Simulation summary

gaseous VCl3(NHMe), name: trichloro(methylamido)vanadium by binary-encounter-Bethe (BEB) theory on Hartree-Fock orbitals with an ωB97M-V threshold (remark: not checked against measurements; its ionization threshold is unsure; Hartree-Fock's electronic state may differ from DFT's) → total electron-impact ionization cross section at 10 eV 0.0664 Å², total electron-impact ionization cross section at 12 eV 0.279 Å², total electron-impact ionization cross section at 15 eV 2.17 Å², total electron-impact ionization cross section at 20 eV 5.96 Å², total electron-impact ionization cross section at 30 eV 11.3 Å², total electron-impact ionization cross section at 50 eV 15.7 Å²
a-InGaZnO4 obtained at a quenching rate of 270 K ps⁻¹, O atom (of those within 4 Å) whose 1s level changes most at an O vacancy (charge +2) by r2SCAN (remark: such values missed their lab check; a learned potential made the glass; some sites aren't minima in HSE06; some sites include a lasting rearrangement of the glass) → mean magnitude of the ¹⁷O quadrupolar coupling constant C_Q over 32 sites 4.08 MHz, smallest absolute ¹⁷O quadrupole coupling constant C_Q among 32 sites 0.88 MHz, maximum absolute nuclear quadrupole coupling constant C_Q of oxygen-17 among 32 sites 7.14 MHz, SD (1σ) of abs(C_Q) for ¹⁷O over 32 sites 1.77 MHz, average absolute ¹⁷O quadrupole coupling constant C_Q for the 4 sites where O is bonded to 2 In and 1 Ga 5.98 MHz, average absolute ¹⁷O quadrupole coupling constant C_Q for the 3 sites where O is bonded to 2 In and 2 Zn 2.31 MHz
a-Si3N4 with 4.3 NH2/nm² and 4.3 NH/nm², reaction N-H* + Hf(NO3)4 → N-Hf(NO3)3* + HNO3, 1.16 nm² slab cell, gas phase at 10 Pa by transition-state theory on rev-vdW-DF2//r2SCAN+rVV10 (remark: this method missed its lab check on sticking probabilities; crowded by its periodic images; its edge-sharing tetrahedra may be unusually reactive; one patch of a glass that a learned potential made; the slab has a lower form) → activation energy for reaction out of the adsorbed state from the Arrhenius equation at 250 °C 0.97 eV, base-10 logarithm of the unimolecular rate constant from the adsorbed state in s⁻¹ at 250 °C 2.9, log10 k_r (reverse reaction, k_r in s⁻¹) at 250 °C 11.6, log10 of the reactive sticking probability at 250 °C -2.7
amorphous 4:1:1 indium-gallium-zinc oxide, O atom (bonded to 2 In and 1 Ga; 3.95 Å from the defect) at an O vacancy holding one H (charge -1; as H on metal; the missing O was bonded to 4 In; nearest metals In at 1.8 Å, In at 2.0 Å, In at 2.6 Å, In at 2.8 Å and In at 3.4 Å) by LAK on r2SCAN geometries (remark: such values missed their lab check; a learned potential made the glass; it may ionize in a larger cell; metals trap two of the electrons, and in HSE06 such forms are almost never as stable as charge +1) → ¹⁷O quadrupolar coupling constant C_Q -1.91 MHz
SiFI → SiF + I (gas phase) by CCSD(T)//ωB97X-D3(BJ) (remark: not checked against measurements) → ΔE_diss(0 K) 3.02 eV
HfO2/SiO2 on Si0.75Ge0.25(001) strained to Si, Si atom (bonded to 1 H at 1.48 Å, 1 O at 1.66 Å, 1 Si at 2.32 Å and 1 Ge at 2.34 Å; 0.6 Å into the Si0.75Ge0.25 from the Si0.75Ge0.25/SiO2 interface at the channel's upper face) in a stack by PBEsol ΔSCF on HSE06 geometries (remark: atoms' shifts narrowly missed their lab check; one small model of the interface; the alloy is an ordered stand-in; the frozen core made Si's shifts 12% too large in test molecules) → Si 2p BE shift (reference: mean peak position inside the Si0.75Ge0.25) 0.85 eV, initial-state contribution to the Si 2p core-level shift relative to the mean line inside the Si0.75Ge0.25 0.25 eV, Si 2p binding-energy shift due to final-state effects (reference: average line inside the Si0.75Ge0.25) 0.60 eV
gas-phase dissociative ionization e⁻ + Sb(OMe) → Sb + OCH3⁺ (rearranged) + 2 e⁻ by B2GP-PLYP-D3(BJ)//ωB97X-D3(BJ) (remark: not checked against measurements) → thermodynamic threshold (T = 0 K) 9.69 eV
Ta-for-Hf substitution at the (100)-plane 180° ferroelectric domain wall in o-phase (Pca2_1) HfO2, tetragonal mode in phase across the wall, in-register polar layers, +1 charge state, defect position (0, 0, 0) in nonpolar parent cell units, one defect every 51 Å² of wall by LDA on r2SCAN+rVV10 geometries (remark: not checked against measurements; the fixed cell favours places midway through a step; uncorrected for its images' field, which can attract the wall) → E_b to the domain wall (positive if attractive) 0.052 eV